| Crystal | Space group | Theory | Calculated band gap [eV] |
|---|---|---|---|
| Sc$_3$Se$_2$ | R$\bar{3}$m | HSE06 | 0.00 |